Simulation summary

## lutetium and niobium co-doped tetragonal-phase HfO2 (P42/nmc), at 6.25% and 6.25% of cation sites, respectively, stress-free, one quasi-random Hf28Lu2Nb2O64 cell
DFT (LDA) results
remark: the same calculation in r2SCAN+rVV10 missed its lab check
energy relative to the polar orthorhombic Pca2_1 phase: 51.9 meV per formula unit